First-principles data

crystal  symmetry  system  theory  energy relative to the unstrained cell [meV/atom]  mean in-plane stress, positive in tension [GPa]
boron nitride (BN)  P-6m2  +3% biaxial (0001) strain at constant perpendicular cell length  LDA  51.26  30.07
Ba2BiTaO6  Pmm2  biaxially strained by +4.5% in the (100) plane  PET-OMAD-S (machine-learned potential)  21.29  4.266